Simulation summary

- ordered Cd0.8Zn0.2S (#160), S_Cd center, Wyck. 3a, frac. coords. 0 0 0.2: r²SCAN with HSE06 band edges free-to-bound emission linewidth at room temperature (electron capture in charge state +1) 0.42 eV
- Zn2Sn2As3P (C2), P vacancy: r²SCAN+rVV10 with HSE06 band edges (remark: further charges may be stable) (0/1-) acceptor level above the valence band 0.57 eV, (0/1-) acceptor level below the conduction band 0.40 eV
- Sc0.25Ti0.75Pd2In (#225), random-alloy phase: DFT-r2SCAN mixing enthalpy -2.5 meV/atom, interaction parameter Ω -0.053 eV per shared site, crystallographic density Dx 9.35 g cm⁻³, deviation from Vegard's law, (V − V_Vegard)/V_Vegard 0.0 %
- monoclinic hafnium oxide (#14), Mg_Hf–La_Hf: DFT-r2SCAN (remark: the host may rearrange around La_Hf–Mg_Hf(0); the host may rearrange around La_Hf–Mg_Hf(-1)) (0/1-) acceptor level above the valence band 0.20 eV
- F5 Li1 Ti1 (#15), H_i center, growth conditions giving the lowest defect formation energy: r²SCAN with HSE06 band edges energy of formation for net charge +1 with the electron chemical potential at the VBM -3.81 eV, energy of formation for net charge 0 with the electron chemical potential at the VBM 1.46 eV, energy of formation for net charge -1 with the electron chemical potential at the VBM 7.69 eV
- Sr2V0.375Sn0.625O4 (#139), random-alloy phase: r²SCAN+U enthalpy of formation -2.82 eV/atom
- HgCd3Te4 (P-4m2), interstitial H, in the growth that favours it most: r²SCAN+rVV10 with HSE06 band edges (remark: further charges may be stable) ΔHf (EF = E_VBM + Eg/2) 1.50 eV
- weberite-type Na2NiCrF7, (010) slab, terminated by half a plane of NaNiF, with 2 F beneath, from the bulk band edges: DFT-HSE06 ionization potential 7.72 eV